[r2SCANh] DyBi2O4Cl (space group P4/mmm): ΔE_f = -2.24 eV/atom